Calculations on the band of the antisymmetric Ru-C stretch of CH bonded to two C and Ru (one mode per cell) at the reacting site after the step O-H* + RuCp2 → O-Ru(C5H5)* + CpH on alpha-cristobalite SiO₂ (101) surface carrying 4.9 × 10¹⁴ single silanols/cm² (lateral cell size 1.6 nm²) with rev-vdW-DF2 (remark: the product may have lower forms) yield a mean length of the stretching bonds of 2.096 Å.
Calculations on the band of the symmetric Ge-H stretch of GeH3 bonded to Si (one mode per cell) at the reacting site after the step Ge2H6(g) → GeH3* + GeH3* (at neighbouring atoms of two dimers in one row (bare Si and bare Ge)) on Si(001)-2×1 with all other surface sites capped by H (lateral cell size 2.4 nm²) with rev-vdW-DF2 (remark: the product may have lower forms) yield a mean length of the stretching bonds of 1.542 Å.